Q: What does scalar-relativistic ωB97M-V give for the manganese–hafnium neutral-atom pair in isolation (collision: head-on, energy: CM frame, electronic state: lowest found) (remark: not checked against measurements; lacks spin-orbit coupling, which matters here)?
A: The minimum approach distance at an energy of 1 eV is 1.911 Å, the minimum approach distance at an energy of 3 eV is 1.692 Å, the minimum approach distance at an energy of 10 eV is 1.457 Å, the minimum approach distance at an energy of 30 eV is 1.259 Å and the minimum approach distance at an energy of 100 eV is 1.034 Å.

Task: estimate the DFT (r2SCAN) result for an As vacancy near where Al2O3 meets the cation-terminated (001) face of In0.5Ga0.5As (cation-terminated In0.5Ga0.5As(001)/Al2O3, lower face, interface 2, 7.9 Å inside the In0.5Ga0.5As, 2 Ga + 2 In site coordination) (remark: one site in one model; includes a wider rearrangement of the stack; the same calculation in HSE06 missed its lab check).
Answer: U_eff = E(q+1) + E(q−1) − 2E(q) at q = -1 0.40 eV

Q: What does DFT (r2SCAN) give for an extra Al atom in densified amorphous SiO2 (charge +2 e, most stable site in each amorphous cell, cell-averaged) (remark: this method missed its lab check; the glass is a bond-switching model)?
A: The nearest-neighbor distance of Al is 1.79 Å.

Q: What does r2SCAN+rVV10 give for Ge,Ti-codoped polar orthorhombic ZrO2 (Pca2₁) with 3.12% Ge and 3.12% Ti on the cation sites (zero external stress, random alloy modelled by one Zr30GeTiO64 SQS)?
A: The density ρ is 5.966 g/cm3 and the effective polar vibrational mode frequency is 291 1/cm.

Q: What does DD-PBE0 on HSE06 geometries give for Cu on the Si site in 4H-carborundum (P63mc) (4H polytype, charge +1, spin 1, on the hexagonal site of Si, about C1 symmetry)?
A: The N↑ − N↓ summed over all C atoms is 1.44 electrons, the N↑ − N↓ summed over all Cu atoms is 0.42 electrons and the N↑ − N↓ summed over all Si atoms is 0.14 electrons.

Q: What does rev-vdW-DF2 give for Co(CO)3(a) → Co(CO)2(a) + CO(a) on the cobalt (0001) surface (remark: this method puts whole depositions too far uphill; a ligand is bound by another atom than usual)?
A: The ΔE_rxn (species adsorbed separately) is -0.14 eV.

Task: estimate the PBE0-D3(BJ) result for the gas-phase reaction GeH3Ph → GeH2 + C6H6.
Answer: size of the imaginary frequency along the reaction coordinate at the transition state 1127 1/cm, d(Ge-H) of the breaking bond in the transition state 1.569 Å, d(Ge-C) of the breaking bond in the transition state 2.191 Å and C-H distance of the forming bond at the TS 1.518 Å

Task: estimate the r2SCAN ΔSCF result for monoclinic hafnium(IV) oxide (P21/c) (atom: O with 3 Hf at 2.04 to 2.14 Å) (remark: such values missed their lab check).
Answer: O 1s core-level binding energy shift relative to the average over O sites in the perfect crystal -0.24 eV

Q: What does r2SCAN-D4//ωB97X-D3(BJ) give for an intermediate of the gas-phase ligand exchange ScBr3 + AlH3 → ScHBr2 + AlH2Br (singlet, with both the old and the new bonds) (remark: not checked against measurements)?
A: The enthalpy relative to the separated reactants at 298 K is -147.7 kJ/mol.

Task: estimate the optB88-vdW//rev-vdW-DF2 result for MoOCl3 adsorbed on Mo(110) precovered with 5.3 Cl per nm² (1.12 nm² cell) (remark: the same calculation in rev-vdW-DF2 missed its lab check on clean surfaces; the layer rearranges into a higher form than its reference, and a lower one may exist; it may split as it lands; an adsorbed state may be short-lived).
Answer: shift in adsorption energy vs. the clean surface (positive if weaker) 1.49 eV

Task: estimate the DFT (r2SCAN) result for an O vacancy with added 2 H near the interface of Al2O3 on Si(001) (0.2 Å into the amorphous Al2O3 from interface 1, the upper (001) face of Si against Al2O3) (remark: one site in one model; one charge is only metastable; the passivant doesn't stay bonded at the defect; includes a wider rearrangement of the stack; its depth differs with its charge; the same calculation in HSE06 missed its lab check).
Answer: +2/0 CTL with respect to the VBM of Si -0.18 eV

Task: estimate the PBE0-D3(BJ) result for gaseous SiMe2(OH)2.
Answer: Si-C internuclear separation (center-ligand) 1.856 Å, Si-O internuclear separation (center-ligand) 1.652 Å, partial charge on the central Si from IAO population analysis 1.56 e and Q_Bader of the central Si 3.07 e

Q: What does HISS + one-dimensional multiphonon theory with HSE06 coupling give for a Ru interstitial defect in α-gallium mononitride (net spin moment: 1 μB for charge +1, 0 μB for charge 0, metastable defect configuration for charge 0) (remark: one charge is never the lowest (negative U); a lower electronic state was found; the carrier changes its orbital on the way; other routes probably dominate; such values missed their lab check badly, and real capture can be far faster)?
A: The σn (direct multiphonon, 300 K, q = +1) is 5.5e-18 cm².

Task: estimate the r2SCAN+rVV10 result for a C atom (in C2H6Al; bonded to 3 H and Al, and to Al of the surface) of reacted AlMe2Cl (split into C2H6Al (on Al and F) and Cl (on Al)) on (0001) surface of AlN with three fluorine atoms for every four outermost aluminum atoms (1.00 nm⁻² coverage) (remark: the slab has an unscreened polarization field; other products may be lower).
Answer: smallest bonded C–H distance 1.10 Å, largest bonded C–H distance 1.11 Å, r(C-Al) 2.02 Å, C(adsorbate)-Al(surface) bond distance 2.10 Å and vertical offset Δz from the highest non-H atom of the pre-adsorption surface 0.4 Å

Task: estimate the scalar-relativistic PBE0 result for an isolated pair of neutral Ne and Ir atoms (lowest electronic state found, relative to the separate atoms) (remark: not checked against measurements; lacks spin-orbit coupling, which matters here).
Answer: interaction energy at a separation of 0.9 Å 133.0 eV, interaction energy at a separation of 1 Å 83.62 eV, interaction energy at a separation of 1.1 Å 52.39 eV, interaction energy at a separation of 1.2 Å 32.68 eV, interaction energy at a separation of 1.3 Å 20.43 eV and interaction energy at a separation of 1.4 Å 12.94 eV

Q: What does r2SCAN-D4/SMD//B3LYP-D4 give for Ti–N bond scission by HCl(aq) in the Ti(OH)3-NH2 cluster model of an oxidized Ti nitride surface (via initial addition of the incoming ligand to the metal, 1 M etchant as a preformed complex, 3 added explicit waters) (remark: this method missed its lab check; includes the metal's uptake of water; the metal may hold too few waters)?
A: The ΔG of the product complex vs. separated reactants (25 °C) is -48.1 kJ/mol.